Calculated properties

Crystal & Case & Functional & Remark & Result \\
\hline
GaN:Zr (P63mc, [Zr] = 2.7×10²¹ cm⁻³, 6.25% of Ga sites) & neutral dopants in a periodic supercell, undoped r2SCAN lattice parameters, without SOC & TASK on r2SCAN geometries & not checked against measurements; dopant states pin the Fermi level, so the carrier count is an estimate & dopant scattering potential for electrons (rms matrix element times cell volume, between states 0.61 Å⁻¹ apart and 1.21 eV from the band edge) 26 eV Å³ \\
Si$_{3}$Ge (space group P-4m2) in which Pb replaces 3.12% of the Ge atoms (3.8×10²⁰ cm⁻³) & ordered alloy, neutral dopants in a periodic supercell, undoped r2SCAN lattice parameters, without SOC & TASK on r2SCAN geometries & not checked against measurements & dopant scattering potential for electrons (rms matrix element times cell volume, between states 0.57 Å⁻¹ apart and 0.21 eV from the band edge) 24 eV Å³ \\
2H-MoSe2 (P63/mmc) with Te on 6.25% of the Se sites (2.0×10²¹ cm⁻³) & bulk layered crystal, periodic array of neutral dopants, at the undoped r2SCAN+rVV10 lattice, no spin-orbit coupling & r2SCAN on r2SCAN+rVV10 geometries & not checked against measurements & dopant scattering potential for electrons (rms matrix element times cell volume, between states 1.10 Å⁻¹ apart and 0.03 eV from the band edge) 11 eV Å³ \\
Ce_Ti-doped cubic SrTiO$_{3}$ (Pm-3m) at 12.5% Ti-site occupancy (2.1×10^21 cm^-3) & neutral dopants in a periodic supercell, undoped r2SCAN lattice parameters, without SOC & TASK on r2SCAN geometries & not checked against measurements; forms that distort the whole host were lower & dopant scattering potential for electrons (rms matrix element times cell volume, between states 0.80 Å⁻¹ apart and 0.09 eV from the band edge) 140 eV Å³ \\
Pmc21 MgZnO$_{2}$ doped with 1.3×10^21 cm^-3 Si on Mg sites (6.25% substitution) & ordered alloy, neutral dopants in a periodic supercell, undoped r2SCAN lattice parameters, without SOC & TASK on r2SCAN geometries & not checked against measurements & dopant scattering potential for electrons (rms matrix element times cell volume, between states 0.74 Å⁻¹ apart and 1.26 eV from the band edge) 66 eV Å³ \\
silicon-doped InSb (F-43m) with a dopant concentration of 9.0×10²⁰ atoms/cm³ (6.25% of the indium replaced) & periodic doping, neutral charge state, lattice vectors held at pristine r2SCAN+rVV10 values, SOC off & HSE06 on r2SCAN geometries & not checked against measurements & dopant scattering potential for electrons (rms matrix element times cell volume, between states 0.96 Å⁻¹ apart and 0.72 eV from the band edge) 89 eV Å³ \\
ZnO:As (P63mc, [As] = 2.6×10²¹ cm⁻³, 6.25% of Zn sites) & neutral dopants in periodic images, cell of undoped host at r2SCAN, C$_{s}$, no SOC & HSE06 on r2SCAN geometries & not checked against measurements & dopant scattering potential for electrons (rms matrix element times cell volume, between states 0.60 Å⁻¹ apart and 1.05 eV from the band edge) 170 eV Å³ \\
InGaZnO4 (R3m) with Ta on 11.1% of the Zn sites (1.4×10²¹ cm⁻³) & crystal with Ga and Zn in separate layers, periodic array of neutral dopants, at the undoped r2SCAN lattice, site symmetry m, no spin-orbit coupling & HSE06 on r2SCAN geometries & not checked against measurements; another form is close in energy, and other methods may prefer it & dopant scattering potential for electrons (rms matrix element times cell volume, between states 0.73 Å⁻¹ apart and 1.51 eV from the band edge) 32 eV Å³ \\
MgZnO$_{2}$ (space group 26, Pmc2₁) with an F concentration of 6.6×10²⁰ cm⁻³ on O sites (1.56% of them) & ordered alloy, periodic array of neutral dopants, site beside 2 Mg and 2 Zn, at the undoped r2SCAN lattice, site symmetry m, no spin-orbit coupling & TASK on r2SCAN geometries & not checked against measurements; another form is close in energy, and other methods may prefer it & dopant scattering potential for electrons (rms matrix element times cell volume, between states 0.56 Å⁻¹ apart and 0.78 eV from the band edge) 110 eV Å³ \\
boron-doped InAs (F-43m) with a dopant concentration of 2.8×10²⁰ atoms/cm³ (1.56% of the indium replaced) & periodic doping, neutral charge state, lattice vectors held at pristine r2SCAN+rVV10 values, SOC off & TASK on r2SCAN geometries & not checked against measurements & dopant scattering potential for electrons (rms matrix element times cell volume, between states 0.45 Å⁻¹ apart and 1.25 eV from the band edge) 230 eV Å³ \\
wurtzite CdS (P63mc) with an Cl-for-S substitution level of 2.78%, 5.5×10²⁰ per cm³ & periodic doping, neutral charge state, lattice vectors held at pristine r2SCAN+rVV10 values, SOC off & r²SCAN & not checked against measurements & dopant scattering potential for electrons (rms matrix element times cell volume, between states 0.47 Å⁻¹ apart and 0.85 eV from the band edge) 59 eV Å³ \\
diamond (Fd-3m) with Ge on 0.781% of the C sites (1.4×10²¹ cm⁻³) & periodic array of neutral dopants, at the undoped r2SCAN lattice, no spin-orbit coupling & TASK on r2SCAN geometries & not checked against measurements & dopant scattering potential for electrons (rms matrix element times cell volume, between states 0.88 Å⁻¹ apart and 0.00 eV from the band edge) 11 eV Å³ \\
7.6×10²⁰ cm⁻³ V-doped SiC (polytype 3C, F-43m, Si-site dopant fraction 1.56%) & non-SOC calculation, ordered array of charge-neutral dopants, undoped r2SCAN cell parameters, dopant point group -42m & TASK on r2SCAN geometries & not checked against measurements; another form is close in energy, and other methods may prefer it & dopant scattering potential for electrons (rms matrix element times cell volume, between states 1.44 Å⁻¹ apart and 0.00 eV from the band edge) 3 eV Å³ \\
boron-doped GaSb (F-43m) with a dopant concentration of 5.5×10²⁰ atoms/cm³ (3.12% of the gallium replaced) & periodic doping, neutral charge state, lattice vectors held at pristine r2SCAN+rVV10 values, SOC off & TASK on r2SCAN geometries & not checked against measurements & dopant scattering potential for electrons (rms matrix element times cell volume, between states 0.89 Å⁻¹ apart and 0.14 eV from the band edge) 130 eV Å³ \\
gallium-doped InP (F-43m) with a dopant concentration of 6.1×10²⁰ atoms/cm³ (3.12% of the indium replaced) & periodic doping, neutral charge state, lattice vectors held at pristine r2SCAN+rVV10 values, SOC off & HSE06 on r2SCAN geometries & not checked against measurements & dopant scattering potential for electrons (rms matrix element times cell volume, between states 0.93 Å⁻¹ apart and 0.90 eV from the band edge) 63 eV Å³ \\
Pmc21 MgZnO$_{2}$ doped with 2.6×10^21 cm^-3 Cl on O sites (6.25% substitution) & ordered alloy, periodic array of neutral dopants, site beside 2 Mg and 2 Zn, at the undoped r2SCAN lattice, site symmetry m, no spin-orbit coupling & LAK on r2SCAN geometries & not checked against measurements; another form is close in energy, and other methods may prefer it & dopant scattering potential for electrons (rms matrix element times cell volume, between states 0.96 Å⁻¹ apart and 1.88 eV from the band edge) 26 eV Å³ \\
Pmc21 MgZnO$_{2}$ doped with 1.3×10^21 cm^-3 Zr on Mg sites (6.25% substitution) & ordered alloy, neutral dopants in a periodic supercell, undoped r2SCAN lattice parameters, without SOC & r²SCAN & not checked against measurements & dopant scattering potential for electrons (rms matrix element times cell volume, between states 0.74 Å⁻¹ apart and 1.26 eV from the band edge) 44 eV Å³ \\
Zn2SnO4 (P4122) with Mo on 6.25% of the Zn sites (1.5×10²¹ cm⁻³) & periodic array of neutral dopants, site beside 6 O, at the undoped r2SCAN lattice, no spin-orbit coupling & LAK on r2SCAN geometries & not checked against measurements & dopant scattering potential for electrons (rms matrix element times cell volume, between states 0.81 Å⁻¹ apart and 1.69 eV from the band edge) 10 eV Å³ \\
diamond (Fd-3m structure) in which germanium substitutes for 3.12% of the carbon atoms (5.5×10²¹ impurities per cubic centimeter) & neutral dopants in a periodic supercell, undoped r2SCAN lattice parameters, without SOC & TASK on r2SCAN geometries & not checked against measurements & dopant scattering potential for electrons (rms matrix element times cell volume, between states 1.25 Å⁻¹ apart and 0.34 eV from the band edge) 25 eV Å³ \\
substitutionally Te-doped InAlP$_{2}$ (P-4m2, 3.12% of P sites, 6.8×10²⁰ cm⁻³) & ordered alloy, neutral dopants in a periodic supercell, undoped r2SCAN lattice parameters, without SOC & HSE06 on r2SCAN geometries & not checked against measurements & dopant scattering potential for electrons (rms matrix element times cell volume, between states 1.11 Å⁻¹ apart and 0.14 eV from the band edge) 110 eV Å³ \\